First-principles data

- tetragonal Cu₂MgSiS₄ [I4̄2m], (001) facet: r²SCAN VBM depth below vacuum 5.10 eV
- X2-scandium monosilicate, (101̄) facet: r²SCAN VBM depth below vacuum 7.53 eV
- Ca2Bi [I4/mmm], (001) surface: r2SCAN+rVV10 VBM depth below vacuum 2.80 eV
- tetragonal KInTe₂ [I4/mcm], (100) facet: r2SCAN+rVV10 VBM depth below vacuum 5.63 eV
- monoclinic Mg₂HgZn₂Se₅ [C2], (302̄) facet: r²SCAN VBM depth below vacuum 6.09 eV
- triclinic Y₄Zr₃O₁₂ [P1̄], (111) facet: r²SCAN VBM depth below vacuum 6.34 eV
- monoclinic Pb₂MgUO₆ [P2₁/c], (001) facet: r²SCAN VBM depth below vacuum 5.48 eV
- rhombohedral lanthanum nickel manganese oxide [R3̄], (101̄4) facet: r²SCAN VBM depth below vacuum 5.49 eV
- orthorhombic AgMg₂GaTe₄ [Pmn2₁], (110) facet: r2SCAN+rVV10 VBM depth below vacuum 5.66 eV
- Zn2BeO3 [Imm2], (100) surface: r²SCAN VBM depth below vacuum 6.28 eV
- orthorhombic In₂Mo₃O₁₂ (indium(III) molybdate) [Pbcn], (100) facet: r²SCAN VBM depth below vacuum 8.29 eV
- tetragonal CsI₂F [P4/mmm], (110) facet: r2SCAN+rVV10 VBM depth below vacuum 5.49 eV
- rhombohedral ZnAlSbSe [R3m], (112̄0) facet: r2SCAN+rVV10 VBM depth below vacuum 5.21 eV
- SrCaSi [Pnma], (100) surface: r²SCAN VBM depth below vacuum 2.23 eV
- tetragonal lead bismuth niobate, (105) facet: r²SCAN VBM depth below vacuum 6.60 eV
- trigonal CsBiMnCl₆ [P312], (0001) facet: r2SCAN+U+rVV10 VBM depth below vacuum 5.84 eV